Calculated properties

1. a-InGaZnO4 cooled at a rate of 3 × 10¹² K/s, Ga atom (bonded to 4 O; to 5 O without the defect; 2.44 Å from the defect) at interstitial H (charge -1; as a hydroxyl; nearest metals Ga at 2.4 Å, Ga at 2.4 Å, Zn at 2.5 Å, In at 3.1 Å and In at 3.2 Å): LAK on r2SCAN geometries (remark: such values missed their lab check; a learned potential made the glass; metals trap two of the electrons, and in HSE06 such forms are almost never as stable as charge +1; includes a lasting rearrangement of the glass) nuclear quadrupole coupling constant C_Q of ⁷¹Ga 25.7 MHz
2. amorphous-phase Ga2O3, Ga atom (bonded to 6 O; 3.82 Å from the defect) at an O vacancy holding one H (charge +1; as H on metal; the missing O was bonded to 4 Ga; nearest metals Ga at 1.8 Å, Ga at 2.1 Å, Ga at 2.2 Å, Ga at 2.3 Å and Ga at 3.4 Å): r²SCAN (remark: such values missed their lab check; a learned potential made the glass) nuclear quadrupole coupling constant C_Q of ⁷¹Ga -12.3 MHz, electric field gradient asymmetry parameter 0.47